Computed values

| Compound | Symmetry | Case | Theory | Result |
|---|---|---|---|---|
| bayerite H3AlO3 | P2_1/c | (100) in-plane biaxial strain of -3% | PBE+D3(BJ) | maximum distance from O to its first-shell neighbors 0.992 Å; out-of-plane strain ε_⊥ for the (100) orientation 0.372 % |
| tetragonal IrPd2NiGe2 | P-4m2 | ε_[001] = +1.6%, uniaxial | GGA-PBE | density of states within about 0.2 eV of the Fermi energy 0.383 states/eV per atom; total energy per atom referenced to zero strain 2.028 meV per atom; tension-positive uniaxial stress 2.864 GPa |
| gamma′-tetranickel nitride | - | (110) in-plane biaxial strain of +1% | MACE-MPA-0 (machine-learned potential) | total energy per atom referenced to zero strain 1.885 meV per atom; half-trace of the in-plane stress tensor (compression negative) 2.978 GPa |
| tetragonal Rh2Au2CS | P4mm | - | rev-vdW-DF2 | density of states within about 0.2 eV of the Fermi energy 0.398 states/eV per atom |